Calculated properties

Sr2Rh4CuSb3 (strontium rhodium copper antimonide) (#115), neutral interstitial Kr, 30-atom host supercell / r²SCAN / maximum change in position of a host atom: 1.101 Å
AlSnS2 (aluminum tin sulfide) (#166), neutral interstitial C, 28-atom host supercell / r²SCAN / maximum change in position of a host atom: 0.994 Å
Sr3NiPtO6 (strontium nickel platinum oxide) (#167), neutral Pt interstitial, 44-atom host supercell / r²SCAN / maximum change in position of a host atom: 0.856 Å
ordered In0.75Ga0.25P (#121), neutral In interstitial, 32-atom host supercell / r²SCAN / maximum change in position of a host atom: 2.264 Å
Mg6CoSn2 intermetallic (#189), neutral Sn interstitial, 27-atom host supercell / GGA-PBEsol / maximum change in position of a host atom: 1.442 Å
SrZnB2O5 (C2), neutral Ar interstitial, 27-atom cell / r²SCAN / maximum change in position of a host atom: 1.646 Å
Ba2SrAu6 intermetallic (#162), neutral interstitial O, 27-atom host supercell / r²SCAN / maximum change in position of a host atom: 0.662 Å
SrMgCu2 intermetallic (#194), neutral vacancy on the Sr sublattice, 32-atom host supercell / r²SCAN / maximum change in position of a host atom: 0.130 Å
YScGa2N4 (yttrium scandium gallium nitride) (#10), neutral interstitial F, 32-atom host supercell / r²SCAN / maximum change in position of a host atom: 1.784 Å
InGa3Se4Te2 (#8), neutral In interstitial, 30-atom host supercell / r²SCAN / maximum change in position of a host atom: 0.419 Å
discandium trisulfide (#15), neutral interstitial O, 30-atom host supercell / r²SCAN / maximum change in position of a host atom: 0.929 Å
Au14ZnIn intermetallic (#123), neutral interstitial H, 32-atom host supercell / r²SCAN / maximum change in position of a host atom: 0.150 Å